Relaxed structures from a DFT study of the aqueous cleavage of the Si-Si bond of Si(OH)3-Si(OH)3 (a cluster model of silicon) by water; 3 further explicit waters

They can include metastable forms and fragments. Learned potentials proposed many of the starting structures.

The reactants' complex (14 H, 10 O and 2 Si atoms, singlet), relaxed in B3LYP-D4 in a continuum of water:
26
pbc="F F F"
O 1.525 -1.312 -1.471
Si 2.044 -0.614 -0.053
O 2.271 0.998 -0.234
O 3.567 -1.128 0.325
Si 0.43 -1.152 1.569
O -0.065 0.193 2.376
O 1.2 -2.132 2.644
O -0.85 -1.979 0.956
O -2.509 -0.465 -0.567
O 0.064 2.366 -1.003
O -1.782 1.708 0.895
O -0.732 0.133 -2.495
H 2.138 -1.331 -2.225
H 1.494 1.552 -0.505
H 3.692 -2.06 0.557
H -0.696 0.803 1.918
H 0.711 -2.462 3.415
H 0.119 3.302 -1.248
H -1.944 -0.286 -1.369
H -3.37 -0.768 -0.891
H -1.509 -1.49 0.399
H -0.624 2.3 -0.296
H -2.254 0.995 0.398
H -2.465 2.277 1.282
H -0.465 1.006 -2.129
H 0.011 -0.455 -2.249

The products' complex (14 H, 10 O and 2 Si atoms, singlet), relaxed in B3LYP-D4 in a continuum of water:
26
pbc="F F F"
O 0.011 -0.565 -1.517
Si -1.576 -0.22 -1.674
O -2.358 -1.354 -0.76
O -2.038 -0.276 -3.239
Si -0.006 -1.416 2.155
O -1.436 -2.093 1.735
O 0.961 -1.52 0.819
O -0.116 0.136 2.657
O 3.171 -0.039 0.772
O 1.727 1.576 -0.906
O -0.33 2.116 0.804
O -1.94 1.296 -1.217
H -1.448 1.667 -0.441
H -3.325 -1.306 -0.701
H -2.017 -1.127 -3.702
H -1.818 -1.873 0.854
H 0.346 -0.998 -0.686
H -0.207 0.87 1.995
H 1.185 0.887 -1.35
H 0.508 -2.186 3.298
H -0.406 3.016 1.157
H 2.034 2.173 -1.605
H 0.493 2.101 0.255
H 2.822 0.616 0.121
H 1.832 -1.025 0.835
H 3.931 -0.456 0.338

An intermediate (14 H, 10 O and 2 Si atoms, singlet), relaxed in B3LYP-D4 in a continuum of water:
26
pbc="F F F"
O 0.738 -1.531 0.948
Si 1.418 -0.603 -0.345
O 2.453 0.321 0.767
O 2.793 -1.253 -1.091
Si 0.431 1.485 -0.787
O 1.367 2.49 -1.727
O 0.17 2.246 0.696
O -1.027 1.583 -1.55
O -1.928 1.216 2.128
O -1.788 -1.19 1.288
O -2.224 -0.9 -1.23
O 0.309 -1.437 -1.494
H 1.172 -1.329 1.793
H 3.326 -0.066 0.933
H 2.598 -1.819 -1.852
H 2.294 2.599 -1.465
H 0.924 2.164 1.304
H -1.618 0.802 -1.489
H -1.178 1.66 1.659
H -1.743 1.319 3.075
H -2.125 -1.127 0.327
H -1.863 -0.235 1.68
H -1.29 -1.217 -1.449
H -2.844 -1.396 -1.785
H 0.415 -2.401 -1.527
H -0.779 -1.382 1.193

An intermediate (14 H, 10 O and 2 Si atoms, singlet), relaxed in B3LYP-D4 in a continuum of water:
26
pbc="F F F"
O 2.933 0.34 -2.525
Si 1.668 0.434 -1.485
O 0.88 1.83 -1.793
O 2.369 0.369 -0.013
Si -0.091 -0.26 2.069
O -0.79 0.038 3.585
O -0.624 -1.848 1.786
O -1.505 0.53 1.077
O -0.815 2.913 0.111
O -2.06 -0.534 -1.209
O 0.64 -3.053 -0.322
O 0.599 -0.791 -1.699
H 2.754 0.39 -3.475
H 0.253 2.201 -1.13
H 1.752 0.22 0.762
H -0.34 0.709 4.119
H -1.506 -2.128 2.086
H -1.311 1.47 0.794
H -1.541 3.454 -0.243
H -0.336 3.496 0.723
H -1.776 0.05 0.216
H -2.438 -1.427 -1.175
H 0.176 -2.717 0.484
H 1.501 -3.369 -0.008
H 0.732 -1.662 -1.224
H -1.125 -0.654 -1.512

An intermediate (14 H, 10 O and 2 Si atoms, singlet), relaxed in B3LYP-D4 in a continuum of water:
26
pbc="F F F"
O 1.838 -1.744 -0.474
Si 1.243 -0.203 -0.209
O 2.061 0.783 0.867
O 0.661 -1.097 1.587
Si -1.043 0.169 -0.623
O -1.415 0.863 -2.062
O -1.939 -1.239 -0.605
O -1.625 1.074 0.645
O -0.627 0.666 3.189
O -1.098 -3.122 1.238
O 0.519 2.499 -2.995
O 1.798 0.528 -1.68
H 2.187 -1.871 -1.369
H 2.5 1.531 0.437
H 0.262 -0.487 2.262
H -0.797 1.545 -2.436
H -2.101 -1.673 -1.457
H -2.556 1.349 0.626
H -0.071 1.403 3.486
H -1.064 0.987 2.368
H -1.575 -2.561 0.586
H -1.712 -3.228 1.981
H 0.603 3.346 -2.531
H 1.129 1.877 -2.522
H 2.754 0.5 -1.847
H 0.068 -1.894 1.535
